First-principles data

Compound, Symmetry, System, expt., Theory, Remark, Highest-frequency Γ mode without LO–TO splitting [cm-1]
NbVC2, #187, lattice fixed to that of TaNbC2, -, r2SCAN, without LO-TO splitting, 648
AlRu2Nb, #225, -, -, r2SCAN, without LO-TO splitting, 307
SnZnAu2Te4, #82, lattice fixed to that of Au2ZnGeTe4, -, r2SCAN, without LO-TO splitting, 191
TiTlLiF6, #149, -, -, PBEsol, without LO-TO splitting, 583
W5V3, #229, -, -, r2SCAN, without LO-TO splitting, 302
BiTi2, #139, "(100) biaxial strain, ε_∥ = +3%, ε_⊥ = 0", -, r2SCAN, without LO-TO splitting, 259
LiHf2Ti, P4/mmm, -, -, MACE-MPA-0 (machine-learned potential), without LO-TO splitting, 328
GeSi9, #82, -, -, PBEsol, without LO-TO splitting, 502
Ba2N2Te, #12, -, -, WC, without LO-TO splitting, 1506
TaSiC2, #31, -, -, PBEsol, without LO-TO splitting, 757
Sc7InN8, P4/mmm, -, -, PBEsol, without LO-TO splitting, 609
CrMo3, #71, (001) plane strained biaxially by -1%, -, PBEsol, without LO-TO splitting, 283
PtTiS2Se2, #164, at 6 GPa, -, HSE06+D3(BJ), without LO-TO splitting, 382
AlCaNaH6, #216, -, -, r2SCAN, without LO-TO splitting, 1621
CuRuTi, #107, -, -, PET-MAD-S 1.6 (machine-learned potential), without LO-TO splitting, 264
BiPbO2F, #11, uniaxial [001] strain of -1.5%, -, PBEsol, without LO-TO splitting, 466
LaInAl, P63/mmc, -, -, optPBE-vdW, without LO-TO splitting, 260
NiSe2, #164, -, -, rVV10, without LO-TO splitting, 246
Ge2As2Te5, #164, (10-10) plane strained biaxially by -1.6%, -, r2SCAN+rVV10, without LO-TO splitting, 196
Hf2NbV5S12, P1, +2.4% biaxial strain in the (001) plane, -, PBEsol, without LO-TO splitting, 435
RhCo2Sn, P4/mmm, -, -, MACE-MPA-0 (machine-learned potential), without LO-TO splitting, 209
Pt2SnHfSe8, #10, -, -, r2SCAN+rVV10, without LO-TO splitting, 242
MoZn2Al, P4/mmm, +3% shear strain between [100] and [001], -, PBEsol, without LO-TO splitting, 341
Be2MgSeS2, #9, uniaxial [001] strain of -1.2%, -, SG4, without LO-TO splitting, 571
Si, Ia-3, -, "Si (diamond, Fd-3m): highest zone-centre phonon 520.2 cm⁻¹ (single crystal, 298 K, Raman scattering)", GFN1-xTB (tight binding), without LO-TO splitting, 387
MoW3Se2Te6, #156, uniaxial [1-100] strain of -1.2%, -, r2SCAN+rVV10, without LO-TO splitting, 296
W2GaP, P4mm, on the lattice of W2SiP, -, r2SCAN, without LO-TO splitting, 321
SnSe2, #166, at 1.5 GPa, -, r2SCAN+rVV10, without LO-TO splitting, 255
K5H4F, #166, "+3.6% shear, axes [0001] and [11-20]", -, HSE06, without LO-TO splitting, 806
AlGaNP, #156, -, -, LDA, without LO-TO splitting, 720
Pb3Ge2S2Se3, R3m, -, -, PET-OMat-S (machine-learned potential), without LO-TO splitting, 234
orthorhombic Bi2SiO5, #36, (100) plane strained biaxially by -1.5%, -, r2SCAN, without LO-TO splitting, 1052